{"compound": "C_Si associated with H near the interface of SiO₂ on 4H-SiC(112̄0)", "system": "6.8 Å from interface 1, 4H-SiC side", "method": "r²SCAN", "remark": "one site in one model; this method missed its lab check", "r(C-H) at charge 0 [angstrom]": 1.096, "harmonic C-H stretching-mode wavenumber (q = 0) [1/cm]": 2834, "anharmonic C–H stretch-mode frequency at charge state 0 [1/cm]": 2551, "harmonic C-D stretch wavenumber at charge state 0 [1/cm]": 2081, "anharmonic fundamental C–²H stretch wavenumber, charge state 0 [1/cm]": 1932}